Q: What does HSE06 give for Al₂Cu₂NiPtTa₂ [No. 115]?
A: The lowest ω_opt(Γ) (< 0 if imaginary) is 46.19 cm⁻¹.

Q: What does optB88-vdW give for MoS₄Sn [No. 10]?
A: The lowest ω_opt(Γ) (< 0 if imaginary) is -69.17 cm⁻¹.

Task: estimate the SevenNet-l3i5 (machine-learned potential) result for OSc₃ [No. 167].
Answer: lowest ω_opt(Γ) (< 0 if imaginary) 121.5 cm⁻¹

Q: What does MEAM (force field) give for CoFe₆Ni₃ [No. 99]?
A: The lowest ω_opt(Γ) (< 0 if imaginary) is 55.19 cm⁻¹.

Task: estimate the SevenNet-l3i5 (machine-learned potential) result for Ru₇ScZr [No. 8].
Answer: lowest ω_opt(Γ) (< 0 if imaginary) 33.22 cm⁻¹

Task: estimate the MACE-MPA-0 (machine-learned potential) result for Fe3GaTl2 [P4/mmm].
Answer: lowest ω_opt(Γ) (< 0 if imaginary) 46.87 cm⁻¹

Q: What does PBEsol give for NaGaCl3Br [P1]?
A: The lowest ω_opt(Γ) (< 0 if imaginary) is 37.85 cm⁻¹, the ε∞ (isotropic average) is 2.677 and the isotropically averaged refractive index n(λ → ∞) is 1.636.

Task: estimate the PET-MAD-S 1.6 (machine-learned potential) result for Cl₄CuGa [No. 82].
Answer: lowest ω_opt(Γ) (< 0 if imaginary) 64.00 cm⁻¹

Task: estimate the SevenNet-l3i5 (machine-learned potential) result for RbLi2BiCl6 [R-3].
Answer: lowest ω_opt(Γ) (< 0 if imaginary) 44.78 cm⁻¹

Task: estimate the PBEsol result for Bi₂S₂Te [No. 139].
Answer: lowest ω_opt(Γ) (< 0 if imaginary) -49.95 cm⁻¹, reflectivity at 589 nm 59.77 %, refractive index at 589 nm 4.956, optical constant k at λ = 589 nm 3.715, refractive index at 193 nm 1.360 and optical constant k at λ = 193 nm 1.906

Q: What does PET-OMat-S (machine-learned potential) give for MnPd10 [C2/m]?
A: The lowest ω_opt(Γ) (< 0 if imaginary) is 86.26 cm⁻¹.

Task: estimate the PBEsol result for Al₂Fe₃Ti [No. 123].
Answer: lowest ω_opt(Γ) (< 0 if imaginary) 154.3 cm⁻¹

Q: What does PET-OMat-S (machine-learned potential) give for Fe₂InMn [No. 123]?
A: The lowest ω_opt(Γ) (< 0 if imaginary) is 125.8 cm⁻¹.

Q: What does PBEsol give for Au₃Sn [No. 59]?
A: The lowest ω_opt(Γ) (< 0 if imaginary) is 33.97 cm⁻¹.

Q: What does HSE06 give for AlIrLu [No. 189] (-3.6% equibiaxial strain in (0001))?
A: The lowest ω_opt(Γ) (< 0 if imaginary) is 54.70 cm⁻¹.

Q: What does PET-OMat-S (machine-learned potential) give for AgCu₂Pd [No. 123]?
A: The lowest ω_opt(Γ) (< 0 if imaginary) is 104.6 cm⁻¹.

Task: estimate the SevenNet-0 (machine-learned potential) result for V6WSi [Pm-3].
Answer: lowest ω_opt(Γ) (< 0 if imaginary) 90.08 cm⁻¹

Q: What does PET-OMat-S (machine-learned potential) give for CuPdTi₄ [No. 65]?
A: The lowest ω_opt(Γ) (< 0 if imaginary) is 94.48 cm⁻¹.

Task: estimate the MACE-MPA-0 (machine-learned potential) result for Bi₇Cu₄Ni₂Sn [No. 6].
Answer: lowest ω_opt(Γ) (< 0 if imaginary) 32.66 cm⁻¹

Q: What does rVV10 give for C₃H₆N₈O₆ [No. 2] (external pressure of 1 GPa)?
A: The lowest ω_opt(Γ) (< 0 if imaginary) is 40.55 cm⁻¹.

Task: estimate the PET-MAD-S 1.6 (machine-learned potential) result for CaGa₂Po₄ [No. 97].
Answer: lowest ω_opt(Γ) (< 0 if imaginary) 41.99 cm⁻¹

Q: What does SG4 give for Rb4CdZnSn2 [C2/m]?
A: The lowest ω_opt(Γ) (< 0 if imaginary) is 38.93 cm⁻¹.

Task: estimate the PBEsol result for LiHS [Pmc21].
Answer: lowest ω_opt(Γ) (< 0 if imaginary) 41.61 cm⁻¹, ε∞ (isotropic average) 3.283 and isotropically averaged refractive index n(λ → ∞) 1.812

Q: What does PET-OMat-S (machine-learned potential) give for Al₄Co₂CuRu [No. 139]?
A: The lowest ω_opt(Γ) (< 0 if imaginary) is 136.7 cm⁻¹.

Task: estimate the r2SCAN result for Au8Zn2Mg [C2/m].
Answer: lowest ω_opt(Γ) (< 0 if imaginary) 32.09 cm⁻¹

Task: estimate the EAM (force field) result for FePd₄Pt₄ [No. 139].
Answer: lowest ω_opt(Γ) (< 0 if imaginary) 95.61 cm⁻¹

Q: What does WC give for Al3NP2 [P3m1]?
A: The lowest ω_opt(Γ) (< 0 if imaginary) is 87.27 cm⁻¹.

Task: estimate the HSE06 result for Al₃Pd₂Y [No. 191].
Answer: lowest ω_opt(Γ) (< 0 if imaginary) 126.1 cm⁻¹

Q: What does MACE-MPA-0 (machine-learned potential) give for PdPtRh₆ [No. 65]?
A: The lowest ω_opt(Γ) (< 0 if imaginary) is 101.7 cm⁻¹.

Q: What does PET-OMat-S (machine-learned potential) give for MnRu5 [Amm2]?
A: The lowest ω_opt(Γ) (< 0 if imaginary) is 125.5 cm⁻¹.

Q: What does PET-OMat-S (machine-learned potential) give for Al₈Cu₃NiRu₄ [No. 38]?
A: The lowest ω_opt(Γ) (< 0 if imaginary) is 92.99 cm⁻¹.

Task: estimate the PET-MAD-S 1.6 (machine-learned potential) result for BiCl₄Cu₂S₂Sb [No. 38].
Answer: lowest ω_opt(Γ) (< 0 if imaginary) 38.71 cm⁻¹